DFT results

1. FrK2F3 (P-3m1): SG4 elastic stiffness coefficient c33 41.21 GPa, elastic stiffness coefficient c44 16.32 GPa, Poisson's ratio νH in the Hill approximation 0.272, longitudinal sound velocity vl (polycrystalline) 3.175 km/s, vt (polycrystal) 1.776 km/s, Debye temperature from elastic constants 209.3 K
2. KNaCdSnS4 (I-4): DFT-PBEsol elastic stiffness coefficient c33 20.85 GPa, elastic stiffness coefficient c44 12.17 GPa, max. Γ phonon freq. (computed cell) 349.4 cm-1, Poisson's ratio νH in the Hill approximation 0.333, longitudinal sound velocity vl (polycrystalline) 3.450 km/s, vt (polycrystal) 1.728 km/s
3. Ta3TiW4 (P4/mmm): DFT-HSE06 elastic stiffness coefficient c33 317.6 GPa, elastic stiffness coefficient c44 50.86 GPa, Poisson's ratio νH in the Hill approximation 0.398, longitudinal sound velocity vl (polycrystalline) 4.371 km/s, vt (polycrystal) 1.802 km/s, Debye temperature from elastic constants 238.3 K
4. La6MoO12 (R-3): DFT-PBEsol elastic stiffness coefficient c33 214.1 GPa, elastic stiffness coefficient c44 53.96 GPa, Poisson's ratio νH in the Hill approximation 0.321, longitudinal sound velocity vl (polycrystalline) 5.699 km/s, vt (polycrystal) 2.928 km/s, Debye temperature from elastic constants 390.7 K
5. In5As2Sb3 (R3m): DFT-PBEsol elastic stiffness coefficient c33 87.07 GPa, elastic stiffness coefficient c44 19.62 GPa, Poisson's ratio νH in the Hill approximation 0.298, empirically estimated Vickers hardness 3.291 GPa, longitudinal sound velocity vl (polycrystalline) 3.665 km/s, vt (polycrystal) 1.964 km/s
6. Na3TaS4 (I-42m): DFT-PBEsol elastic stiffness coefficient c33 28.98 GPa, elastic stiffness coefficient c44 6.45 GPa, Poisson's ratio νH in the Hill approximation 0.389, longitudinal sound velocity vl (polycrystalline) 3.351 km/s, vt (polycrystal) 1.429 km/s, Debye temperature from elastic constants 158.6 K
7. Ba2P (I4/mmm): DFT-HSE06 elastic stiffness coefficient c33 78.94 GPa, elastic stiffness coefficient c44 11.61 GPa, Poisson's ratio νH in the Hill approximation 0.247, longitudinal sound velocity vl (polycrystalline) 3.225 km/s, vt (polycrystal) 1.870 km/s, Debye temperature from elastic constants 187.1 K
8. RbBaSb (P63/mmc): DFT-PBEsol elastic stiffness coefficient c33 41.90 GPa, elastic stiffness coefficient c44 17.43 GPa, Poisson's ratio νH in the Hill approximation 0.234, longitudinal sound velocity vl (polycrystalline) 3.015 km/s, vt (polycrystal) 1.777 km/s, Debye temperature from elastic constants 173.3 K
9. BaMgZn2Ga2 (P-3m1): DFT-PBEsol elastic stiffness coefficient c33 83.45 GPa, elastic stiffness coefficient c44 28.23 GPa, direction-averaged Drude plasma frequency 4.489 eV, basal-plane Drude plasma energy ħω_p 4.738 eV, Drude plasma energy ħω_p along the c axis 3.941 eV, mean ρ0 × λ over crystal directions 15.95 10⁻¹⁶ Ω m²
10. TaW2MoP4 (P-6m2): DFT-PBEsol elastic stiffness coefficient c33 502.3 GPa, elastic stiffness coefficient c44 199.0 GPa, Poisson's ratio νH in the Hill approximation 0.252, longitudinal sound velocity vl (polycrystalline) 6.277 km/s, vt (polycrystal) 3.616 km/s, Debye temperature from elastic constants 490.2 K
11. CsKPdH2 (I4mm): DFT (LDA) elastic stiffness coefficient c33 24.09 GPa, elastic stiffness coefficient c44 2.58 GPa, Poisson's ratio νH in the Hill approximation 0.352, longitudinal sound velocity vl (polycrystalline) 2.523 km/s, vt (polycrystal) 1.206 km/s, Debye temperature from elastic constants 144.6 K
12. lithium orthoniobate (I-42m): GAM elastic stiffness coefficient c33 80.89 GPa, elastic stiffness coefficient c44 46.42 GPa, Poisson's ratio νH in the Hill approximation 0.259, longitudinal sound velocity vl (polycrystalline) 5.706 km/s, vt (polycrystal) 3.256 km/s, Debye temperature from elastic constants 471.6 K
13. V4GaGe (P4/mmm): DFT-PBEsol elastic stiffness coefficient c33 308.8 GPa, elastic stiffness coefficient c44 109.8 GPa, Poisson's ratio νH in the Hill approximation 0.289, longitudinal sound velocity vl (polycrystalline) 6.507 km/s, vt (polycrystal) 3.547 km/s, Debye temperature from elastic constants 496.6 K
14. Be2PbS3 (P-3m1): DFT-PBEsol elastic stiffness coefficient c33 195.3 GPa, elastic stiffness coefficient c44 39.79 GPa, Poisson's ratio νH in the Hill approximation 0.307, longitudinal sound velocity vl (polycrystalline) 5.042 km/s, vt (polycrystal) 2.660 km/s, Debye temperature from elastic constants 352.3 K
15. Nb2W3Al (R-3m): DFT-PBEsol elastic stiffness coefficient c33 384.9 GPa, elastic stiffness coefficient c44 87.75 GPa, basal-plane Drude plasma energy ħω_p 4.319 eV, mean ρ0 × λ over crystal directions 13.19 10⁻¹⁶ Ω m², basal-plane ρλ 12.65 10⁻¹⁶ Ω m², ρλ along the c-axis 14.39 10⁻¹⁶ Ω m²
16. TiSnS2Te2 (P3m1): optPBE-vdW elastic stiffness coefficient c33 26.03 GPa, elastic stiffness coefficient c44 6.66 GPa, Poisson's ratio νH in the Hill approximation 0.275
17. Bi6O8S (R-3): DFT-r2SCAN elastic stiffness coefficient c33 47.84 GPa, elastic stiffness coefficient c44 15.51 GPa, Poisson's ratio νH in the Hill approximation 0.065, longitudinal sound velocity vl (polycrystalline) 2.387 km/s, vt (polycrystal) 1.628 km/s, Debye temperature from elastic constants 199.0 K
18. GeIn2Te4 (R-3m): DFT (LDA) elastic stiffness coefficient c33 36.74 GPa, elastic stiffness coefficient c44 11.36 GPa, Poisson's ratio νH in the Hill approximation 0.319
19. K2AgNbO4 (I-4): DFT-PBEsol elastic stiffness coefficient c33 41.06 GPa, elastic stiffness coefficient c44 14.15 GPa, Poisson's ratio νH in the Hill approximation 0.405, longitudinal sound velocity vl (polycrystalline) 3.829 km/s, vt (polycrystal) 1.530 km/s, Debye temperature from elastic constants 193.8 K
20. CdSiAs2 (P-4m2): DFT (LDA) elastic stiffness coefficient c33 110.2 GPa, elastic stiffness coefficient c44 38.76 GPa, Poisson's ratio νH in the Hill approximation 0.329, longitudinal sound velocity vl (polycrystalline) 4.529 km/s, vt (polycrystal) 2.287 km/s, Debye temperature from elastic constants 267.8 K
21. YFClI (R3m): rVV10 elastic stiffness coefficient c33 32.61 GPa, elastic stiffness coefficient c44 7.65 GPa, Poisson's ratio νH in the Hill approximation 0.298
22. Ti3AlN2 MAX phase: DFT-PBEsol elastic stiffness coefficient c33 340.2 GPa, elastic stiffness coefficient c44 145.3 GPa, Poisson's ratio νH in the Hill approximation 0.213, longitudinal sound velocity vl (polycrystalline) 8.855 km/s, vt (polycrystal) 5.346 km/s, Debye temperature from elastic constants 775.9 K
23. LaAuSTe (R-3m): rVV10 elastic stiffness coefficient c33 43.24 GPa, elastic stiffness coefficient c44 6.14 GPa, Poisson's ratio νH in the Hill approximation 0.398
24. Hf3S2Se3Te (P3m1): HSE06+D3(BJ) elastic stiffness coefficient c33 57.72 GPa, elastic stiffness coefficient c44 17.56 GPa, Poisson's ratio νH in the Hill approximation 0.205